DFT results

Fe2Pt2PdNi (Cm)
functional: PET-OMat-S (machine-learned potential)
isotropic shear modulus μ (Hill approximation): 108.6 GPa
Young's modulus E in the Hill approximation: 265.5 GPa

PtAuAg2Zn4 (Pmmm)
functional: PET-OMat-S (machine-learned potential)
remark: doubtful: it relaxed to a cell whose proportions differ from the given one's by over 8%
isotropic shear modulus μ (Hill approximation): 25.05 GPa
Young's modulus E in the Hill approximation: 69.64 GPa

K3Sb (P63/mmc)
functional: PBE
isotropic shear modulus μ (Hill approximation): 6.24 GPa
Young's modulus E in the Hill approximation: 15.94 GPa
stiffness matrix element C11: 22.45 GPa
stiffness matrix element C12: 10.39 GPa
stiffness matrix element C13: 3.70 GPa

fcc Fe
functional: PBEsol
remark: not the ground state; doubtful
isotropic shear modulus μ (Hill approximation): 192.8 GPa
Young's modulus E in the Hill approximation: 479.6 GPa
stiffness matrix element C11: 468.9 GPa
stiffness matrix element C12: 232.8 GPa
stiffness matrix element C44: 268.0 GPa
Poisson's ratio (Voigt–Reuss–Hill average): 0.243
experiment: Young's modulus 120 GPa (austenite (fcc), 1185 K, dynamic technique), C11 154 GPa (γ (fcc), single crystal, 1428 K, adiabatic, approximate), C12 122 GPa (γ (fcc), single crystal, 1428 K, adiabatic, approximate), C44 77 GPa (γ (fcc), single crystal, 1428 K, adiabatic, approximate); Fe (Im-3m): shear modulus 82 GPa (polycrystal, electrolytic); Fe (α, Im-3m): Poisson's ratio 0.28 (293 K)

Ba4GaTaO8 (C2/m)
functional: MACE-MPA-0 (machine-learned potential)
isotropic shear modulus μ (Hill approximation): 48.87 GPa
Young's modulus E in the Hill approximation: 125.5 GPa
Poisson's ratio (Voigt–Reuss–Hill average): 0.284
longitudinal sound velocity v_l (polycrystalline): 4.907 km s⁻¹
transverse acoustic velocity v_T in polycrystalline form: 2.695 km s⁻¹
θ_D from elastic constants: 352.3 K

CdAlTlTe4 (I-4)
functional: SevenNet-l3i5 (machine-learned potential)
isotropic shear modulus μ (Hill approximation): 11.38 GPa
Young's modulus E in the Hill approximation: 29.26 GPa
stiffness matrix element C11: 31.69 GPa
stiffness matrix element C12: 19.38 GPa
stiffness matrix element C13: 17.45 GPa
stiffness matrix element C33: 32.91 GPa

CdSnSb2 (I-42d)
functional: r2SCAN
isotropic shear modulus μ (Hill approximation): 20.34 GPa
Young's modulus E in the Hill approximation: 52.66 GPa
stiffness matrix element C11: 60.70 GPa
stiffness matrix element C12: 33.59 GPa
stiffness matrix element C13: 33.85 GPa
stiffness matrix element C33: 59.93 GPa

AlNO4 (I-4)
functional: PBEsol
isotropic shear modulus μ (Hill approximation): 27.18 GPa
Young's modulus E in the Hill approximation: 69.29 GPa
stiffness matrix element C11: 100.5 GPa
stiffness matrix element C12: 10.95 GPa
stiffness matrix element C13: 43.16 GPa